Computed values

AuIn2AsTe2 in I-4m2, #119 by PET-OMAD-S (machine-learned potential) → volume 31.3 Å³/atom
RbNa2Bi in Fm-3m, #225 by PET-OMAD-S (machine-learned potential) → volume 31.8 Å³/atom
Ni6InSb in P-6m2 by hybrid DFT (HSE06) → volume 12.5 Å³/atom
Ca3Cu2O5 in Immm, #71 by DFT (PBEsol) → volume 11.9 Å³/atom
TaCuAl4 in P4/mmm by r²SCAN+SOC → volume 17.8 Å³/atom
WTa3 in Cmmm, #65 by DFT (r2SCAN) → volume 17.4 Å³/atom
SrAg2Se2 in P-3m1 by vdW-DF-C09 → volume 24.1 Å³/atom
AgZnBi in C2/m, #12 by MACE-MPA-0 (machine-learned potential) → volume 23.3 Å³/atom
Hg3ZnTe4 in R3m, #160 by PBEsol+D3(BJ) → volume 32.8 Å³/atom
Ti3MoAl4 in C2, #5 by MACE-MPA-0 (machine-learned potential) → volume 15.8 Å³/atom
Al2SiSe in I-42d by r²SCAN+D3(BJ) → volume 23.1 Å³/atom
LaPdHgGa2 in I-4m2, #119 by DFT (LDA) → volume 19.9 Å³/atom